crystal	space group	system	functional	result	measured
rhombohedral Si$_5$CGe$_4$	R3m	-2% uniaxial strain along [0001]	r²SCAN	average Poisson strain 0.370 %	-
orthorhombic sodium metaniobate (NaNbO$_3$)	Pna2$_1$	+1.5% biaxial strain in the (001) plane	DFT-LDA	cell parameter a 5.519 Å; b-axis lattice constant 5.441 Å; ρ$_{calc}$ 4.729 g/cm3	unstrained NaNbO3 (lueshite, Pbcm): density 4.575 g/cm³ (X-ray density)
orthorhombic In$_2$AlGaAs$_3$Sb	Amm2	Amm2 order with 50% unlike pairs	PET-MAD-S 1.6 (machine-learned potential)	volume 27.1 A^3/atom	-
tetragonal Mg$_3$SSe$_2$	I$\bar{4}$m2	-	GGA-PBE	formation energy per atom -1.24 eV atom⁻¹	-
TaW$_2$S$_5$Se	-	two-dimensional (2D) nanosheet	rSCAN	near-Fermi-level density of states (DOS, window half-width ≈ 0.2 eV) 0.324 states/eV per atom	-
rhombohedral InAlO$_3$	R3c	-	GGA-PBEsol	cell parameter a 5.150 Å; unit-cell parameter c 13.34 Å; ρ$_{calc}$ 6.172 g/cm3; average nearest-neighbor distance 1.935 Å; distance from oxygen to the closest atom in its first coordination shell 1.893 Å; longest O–X distance (X = first-shell neighbor) 2.285 Å	-
monoclinic K$_4$Co$_8$Sn	C2/m	-	GGA-PBE	formation energy per atom 0.58 eV atom⁻¹	-
Hf2Zr2NbN5	Cm	-	DFT-LDA	near-Fermi-level density of states (DOS, window half-width ≈ 0.2 eV) 0.259 states/eV per atom	-